First-principles data

Formula & Space group & Theory & Result & experiment \\
\hline
CoFeNiO$_4$ & Cm, no. 8 & r2SCAN+U & density 5.49 g/cm³; energy above competing phases 36 meV/atom & - \\
H$_2$MgO$_4$Si & Pm, no. 6 & r2SCAN+D3 & formation energy -2.17 eV per atom & - \\
Mn$_3$Os & I4/mmm, no. 139 & DFT-PBE & formation energy 0.03 eV per atom & - \\
CoNi$_2$Te$_2$ & C2, no. 5 & DFT (r2SCAN) & magnetic moment 0.00 μB per atom & - \\
UAu2 & P6/mmm & DFT (r2SCAN) & magnetic moment 0.00 μB per atom & - \\
B2 ClRb & - & DD-r2SCANH with spin-orbit coupling & calculated band gap 8.63 eV & ClRb (Fm-3m): band gap 8.3 eV \\
BiISe & Pnma, no. 62 & r2SCAN+D4 & density 6.82 g/cm³; energy above competing phases -15 meV/atom & density 7.16 g/cm³ (298 K, X-ray) \\
HfO$_3$Yb & R3c, no. 161 & hybrid DFT (HSE06) & calculated band gap 2.14 eV & - \\
CeMgF6 & P42/m & DFT (r2SCAN) & density 4.68 g/cm³; energy above competing phases 36 meV/atom; cohesive energy 5.26 eV/atom & - \\
Cl$_2$HLi & Pnnm, no. 58 & optB86b-vdW & density 2.01 g/cm³ & - \\
GeLaOs & P4/nmm, no. 129 & DFT-PBE & formation energy -0.48 eV per atom & - \\
AgPd$_2$Se$_4$Sn & P$\bar{3}$m1, no. 164 & DFT (r2SCAN) & shear modulus 13 GPa; Young's modulus 36 GPa & - \\